Computed values

Calculations on As1 Eu1 I1 Sr1 (R3m) (shear strain of +6.75% between the [1-100] and [0001] directions) with DFT-PBEsol yield a mean NN distance of 3.021 angstrom, a minimum first-shell distance around Eu of 2.930 angstrom and a maximum first-shell Eu–neighbour separation r$_{max}$ of 2.978 angstrom.

With DFT-PBEsol, we obtain for Ge1 Si9 (Imm2) a maximum first-shell Ge–neighbour separation r$_{max}$ of 2.398 angstrom.

With DFT-PBEsol, we obtain for In3AlP4 (I-42m) (on the lattice of In3AlSe4) a near-Fermi-level density of states (DOS, window half-width ≈ 0.2 eV) of 0.911 states/eV per atom.

With MACE-MPA-0 (machine-learned potential), we obtain for Ca2 Sb1 Sn1 (Amm2) (+2.4% equibiaxial strain in (010), other strain components zero) an elastic strain energy of 8.254 meV/atom and an average of the two in-plane principal stresses (tension taken as positive) of 1.710 GPa.

With DFT-PBEsol, we obtain for Mo1 N2 V1 (P-6m2) (under biaxial strain of +1% in the (0001) plane) a cell volume per atom of 9.2 Å³/atom.

Calculations on Cu1 Mg1 O2 (Cm) with SevenNet-l3i5 (machine-learned potential) yield a lowest q = 0 optical phonon frequency ν$_{opt}$ (minus sign if imaginary) of 68.41 cm⁻¹.

Calculations on Mg3 Ni1 O4 (Pm-3m) with DFT (r2SCAN) yield a maximum local spin moment of 1.529 μ_B.

Calculations on a two-dimensional (2D) nanosheet of Ga1 In1 Se2 (uniaxial Δa/a$_0$ = -1%, with a the shortest lattice vector) with DFT-PBEsol (remark: doubtful) yield a conduction band minimum below the vacuum level of 4.39 eV.

Calculations on NaAg2PS4 (I-42m) (-2.4% uniaxial strain along [001]) with DFT (LDA) yield a cell volume per atom of 20.7 Å³/atom.

Calculations on HgZn3Te4 (P3m1) (+1.5% biaxial strain in the (11-20) plane) with DFT (r2SCAN) yield an elastic strain energy of 3.506 meV/atom and an average of the two in-plane principal stresses (tension taken as positive) of 1.274 GPa.

With DFT-PBEsol, we obtain for PbSi2C2Sn (P3m1) a formation energy from the elements of 0.54 eV per atom.

Calculations on TiWCo4 (F-43m) (-1% uniaxial strain along [110]) with DFT-PBE yield a near-Fermi-level density of states (DOS, window half-width ≈ 0.2 eV) of 1.590 states/eV per atom, a spin polarization near E$_F$ of -16.06 %, a maximum local spin moment of 0.428 μ_B, an elastic strain energy of 1.285 meV/atom and a uniaxial normal stress (compression negative) of -3.254 GPa.

With PBE+D3(BJ), we obtain for Cl3 K2 Na1 (I4/mmm) (under biaxial strain of -1% in the (001) plane) an electron effective mass of 0.44 m₀.

With DFT-PBE, we obtain for C4 Nb1 Ta2 Ti1 (Cmmm) (shear strain of +4.5% between the [100] and [001] directions) a near-Fermi-level density of states (DOS, window half-width ≈ 0.2 eV) of 0.339 states/eV per atom.

With WC+SOC, we obtain for S6 Sn3 Te2 Zr1 (Cm) a calculated band gap of 0.00 eV.

With PET-MAD-S 1.6+D3(BJ) (machine-learned potential), we obtain for TiSnSe4 (P3m1) (+2.25% uniaxial strain along [0001]) a cell volume per atom of 24.8 Å³/atom.